formula  symmetry  case  method  remark  result
amorphous In-Zn oxide (In:Zn = 2:1)  -  O atom (bonded to 4 In and 1 Zn at 2.13 to 2.50 Å), defect-free, quenched sample 4  r²SCAN with semicore states  such values missed their lab check; a learned potential made the glass  nuclear quadrupole coupling constant C_Q of ¹⁷O -1.56 MHz
hexagonal cobalt  P63/mmc, No. 194  cleavage along a (0001) plane doped with La at Co sites, Γ_La = 4.78 nm⁻² (1 per 4 primitive 2D cells), cell charge q = 0, cleaved between atomic planes spaced by 1.98 Å  PBEsol  not checked against measurements  change in rigid work of separation per La atom relative to the pure crystal -1.81 eV; theoretical cohesive strength for rigid-block separation 24.1 GPa; change in peak cohesive stress (σ_max − σ_max,pure)/σ_max,pure -33.5 %
the second transition state in the aqueous cleavage of the In-As bond of In(OH)2(H2O)-AsH2 (a cluster model of InAs) by acid hydrolysis with H3O⁺  -  3 further explicit waters, etchant at 1 mol/L, hydrolysis; at this point: In-As breaks  ωB97M-V/SMD//B3LYP-D4  -  WBI(In–As_leaving) 0.24; partial charge on the leaving arsenic from intrinsic atomic orbital analysis 0.20 e
α-cristobalite SiO2(101) surface with 4.9 single silanol groups per nm²  -  O atom (in CHO2Ru; bonded to C and Ru; accepting an H bond from O; one of 2 alike) of the adsorbed product of the step O-Ru(C5H5)* + HCOOH → O-Ru(O2CH)* + CpH (earlier: RuCp2 binds at O-H and loses Cp as CpH), coverage = 0.61/nm2  HSE06 ΔSCF on r²SCAN+rVV10 geometries  its lab check passed, but had no case like this; the product may have lower forms  O 1s binding energy (referenced to the vacuum level of the adsorbate-free surface, calibrated to one measured line) 538.38 eV; XPS chemical shift of O 1s from the substrate component 0.43 eV